Calculations on the (001) surface of diamond cubic Si (Fd-3m) (6.8 Å film, hydrogen-capped) with hybrid DFT (HSE06) yield an electron affinity (EA) of 3.34 eV.
With HSE06@PBE, we obtain for an isolated sheet of B4 N3 P1 (R3̄m, no. 166) (3-layer) (remark: doubtful) an electron affinity (EA) of 2.66 eV.
With DFT (PBEsol), we obtain for the (101̄0) face of hexagonal diamond tin (P6₃/mmc, no. 194) (slab thickness 8.0 Å, H-passivated) an electron affinity (EA) of 3.94 eV.
Calculations on the (11-20) surface of GaAlPSb (R3m) (8.3 Å film) with DFT (PBEsol) yield an electron affinity (EA) of 4.14 eV.